According to DFT-PBEsol, Zn3PdY3Si2 (P-62m) has a formation energy of -0.74 eV/atom.

At the hybrid DFT (HSE06) level, GeSiCSn (Cc) (at 5 GPa) shows a lattice constant a of 7.393 Å, a lattice constant b of 7.394 Å, a lattice constant c of 6.071 Å, a density of 5.644 g/cm³, a mean distance to the nearest neighbour of 2.087 Å and a shortest distance from Si to its first shell of neighbours of 1.897 Å.

According to DFT (LDA), ZnSiN2 (I-42d) (under biaxial strain of +3% in the (110) plane) has a theoretical band gap of 2.98 eV.

At the PBEsol+D3(BJ) level, In2Si2O7 (C2/m) (remark: doubtful: it includes the strain energy of another functional's geometry) shows a formation energy of -2.39 eV/atom.

At the PET-MAD-S 1.6 (machine-learned potential) level, NiCo3Rh2Ti2 (Fmmm) shows a lowest optical phonon at the zone centre (negative if imaginary) of 88.82 cm⁻¹.

According to DFT-PBEsol, VCsOBrCl3 (P1) (under biaxial strain of +1% in the (100) plane) has a lowest optical phonon at the zone centre (negative if imaginary) of 37.82 cm⁻¹.

According to hybrid DFT (HSE06), Ta3N5 (Cmcm) (under biaxial strain of +2.25% in the (010) plane) has a theoretical smallest direct gap of 2.373 eV.

At the DFT (r2SCAN) level, ordered YSc0.5Ga0.5N2 (Pmmm) shows a formation energy of -1.39 eV/atom.

At the DFT (LDA) level, AlPt2V (Fm-3m) (remark: doubtful: it includes the strain energy of another functional's geometry) shows a formation energy of -0.56 eV/atom.

According to DFT (r2SCAN), RbBrF2 (P63/mmc) (under biaxial strain of +2% in the (0001) plane) has an energy relative to the unstrained cell of 1.220 meV/atom and a mean in-plane stress, positive in tension of 0.360 GPa.

According to MACE-MPA-0 (machine-learned potential), AlCuSe2 (P42/m) (+2.25% (001) biaxial strain, out-of-plane dimension fixed) has a lowest optical phonon at the zone centre (negative if imaginary) of 17.80 cm⁻¹.

At the hybrid DFT (HSE06) level, SrCuGe (P63/mmc) (+0.8% biaxial strain in the (11-20) plane) shows a density of states within about 0.2 eV of the Fermi level of 0.435 states/eV per atom, an energy relative to the unstrained cell of 0.522 meV/atom and a mean in-plane stress, positive in tension of 0.572 GPa.

At the DFT-PBEsol level, Ga2Rh3Ba (P6/mmm) shows an elastic constant C33 of 222.6 GPa, an elastic constant C44 of 71.22 GPa, a Drude plasma energy (mean over directions) of 5.170 eV, a Drude plasma energy (in the basal plane) of 3.577 eV, a Drude plasma energy (along c) of 7.389 eV and a resistivity times mean free path, ρλ (mean over directions) of 12.86 10⁻¹⁶ Ω m².

At the MS-PBEl level, PdV5 (Cmmm) (P = 3 GPa) shows a density of states within about 0.2 eV of the Fermi level of 0.907 states/eV per atom.

At the hybrid DFT (HSE06) level, AlIrRuHf (F-43m) shows a lowest optical phonon at the zone centre (negative if imaginary) of 179.8 cm⁻¹.

At the DFT-PBEsol level, Nb3Ti2N5 (P-6m2) shows a bulk modulus of 307 GPa.

At the vdW-DF3-opt2 level, W5Nb2 (R-3m) shows a volume of 16.3 Å³/atom.

According to AM05, Mo4TaCN4 (P3m1) (remark: doubtful: it includes the strain energy of another functional's geometry) has a formation energy of -0.57 eV/atom.

At the DFT-PBEsol level, Li6OTe2 (P-3m1) shows a static dielectric constant of 16.1.

According to DFT-PBEsol, Hg2CdS3 (P3m1) has a volume of 25.1 Å³/atom.

At the vdW-DF2 level, ordered Mg0.5Zn0.5PbAs2 (I-4) shows a lowest optical phonon at the zone centre (negative if imaginary) of 45.02 cm⁻¹.

At the optB86b-vdW level, MoV2Si2 (P4/mbm) shows a volume of 13.5 Å³/atom.

According to DFT-PBEsol, full-Heusler GaCo2Fe (+0.75% strain applied along the [111] axis) has a lowest optical phonon at the zone centre (negative if imaginary) of 214.2 cm⁻¹.

At the DFT (r2SCAN) level, PtCa2O4 (Cmmm) (remark: doubtful) shows a hole mass (harmonic mean over directions) of 1.731 m_e.